With PBEsol+U, we obtain for the NbVO<sub>5</sub>(010) surface in P2<sub>1</sub>/m (7.4 Å thick) a calculated E<sub>g</sub> (direct) of 2.283 eV.